Calculations on the reaction O-Hf(C5H5)(NMe2)2* + O3 → O-Hf(C5H5)(NMe2)(NMeCH2-OOOH)* (oxidant's insertion; following O-H* + HfCp(NMe2)3 → O-Hf(C5H5)(NMe2)2* + HNMe2; the grafted Hf is bonded to two O of the surface) on monoclinic HfO2(-111) with hydroxyl coverages of 2.3 OH/nm² (terminal) and 2.3 OH/nm² (bridging) (1.31 nm² cell) with transition-state theory on rev-vdW-DF2//r2SCAN+rVV10 (remark: not checked against measurements; a barrierless path may exist; a higher saddle may lie on the way; an electron probably moves on adsorption; its electronic state is in doubt; one determinant describes ozone poorly; the surface has already gained unpaired spins) yield a log10 of the rate constant of crossing the barrier in s⁻¹ (from the adsorbed state, 100 °C) of 1.4, a log10 of the rate constant of crossing the barrier in s⁻¹ (from the adsorbed state, 200 °C) of 3.9, a log10 of the rate constant of crossing the barrier in s⁻¹ (from the adsorbed state, 300 °C) of 5.6 and a log10 of the rate constant of crossing the barrier in s⁻¹ (from the adsorbed state, 400 °C) of 6.8.
With PBEsol, we obtain for Ti-doped polar orthorhombic Hf0.5Zr0.5O2 (Pca2₁) with Ti on 6.25% of cation sites ((111) film at 0% biaxial strain, one quasi-random Hf15Zr15Ti2O64 cell, uniform polarization reversal through the tetragonal structure) (remark: the same calculation in r2SCAN+rVV10 missed its lab check; real films switch at far lower fields) an intrinsic coercive field from the path's steepest slope (forward) of 12.6 MV/cm and an intrinsic coercive field from the path's steepest slope (backward) of 13.8 MV/cm.
Calculations on the gas-phase reaction Ta(nPr)F4 → TaHF4 + propene with ωB97M-V//PBE0-D3(BJ) (remark: not checked against measurements; the saddle lies below the separated products) yield an activation enthalpy at 298 K (one step) of 124.5 kJ/mol, a Gibbs energy of activation at 298 K and 1 bar (one step) of 128 kJ/mol, a Gibbs energy of activation at 500 K and 1 bar (one step) of 130 kJ/mol and a Gibbs energy of activation at 700 K and 1 bar (one step) of 132 kJ/mol.
With B2GP-PLYP-D3(BJ)//ωB97X-D3(BJ), we obtain for gaseous AsHBr (name: bromohydridoarsenic) (remark: not checked against measurements) a vertical ionization energy of 8.78 eV, an adiabatic ionization energy of 8.72 eV, a vertical electron affinity of 1.39 eV, an adiabatic electron affinity of 1.54 eV and an anion vertical detachment energy of 1.60 eV.
With r2SCAN-D4//ωB97X-D3(BJ), we obtain for the gas-phase dissociative ionization e⁻ + IrCp(NMe3) → Ir(NMe3)⁺ (rearranged) + Cp + 2 e⁻ (remark: not checked against measurements) a thermochemical threshold energy at 0 K of 9.16 eV.
Calculations on Heusler Ni2ZrGa (space group Fm-3m, No. 225) (r2SCAN structure) with HSE06 (remark: the lattice has imaginary phonons at 295 K in one or more functionals) yield a mean Fermi velocity of 4.49 ×10⁵ m/s.
With one-shot HSE06 on r2SCAN+rVV10 orbitals and geometries, we obtain for a free-standing ZrO2 slab (parent phase: polar orthorhombic Pca21, orientation: (011), cation layers: 8) (polar axis c, with 2 H2O taken up on each face and 1 × (H⁺ taken off on the positive face and H⁺ added on the negative face) per 38 Å² cell) (remark: not checked against measurements; sensitive to the arrangement of H; the k-mesh can miss a band edge) an ionisation energy (polarization's positive face) of 7.90 eV, an ionisation energy (polarization's negative face) of 6.77 eV, an electron affinity (polarization's positive face) of 2.37 eV, an electron affinity (polarization's negative face) of 1.23 eV and a calculated band gap (counting any surface states) of 5.54 eV.
With r²SCAN, we obtain for interstitial Cu in OH-containing a-SiO2 at one OH group per six Si (charge +2, mean over cells' lowest sites) (remark: the glass is a bond-switching model) a Bader charge of Cu of 1.32 e and a net spin moment of 1 μB.